DFT results

gaseous MnBr(CO)3, name: bromotricarbonylmanganese
functional: ωB97M-V//ωB97X-D3(BJ)
electronic energy of the quintet relative to the singlet: 0.20 eV
singlet–triplet splitting ΔEST (triplet minus singlet, no ZPE): 0.41 eV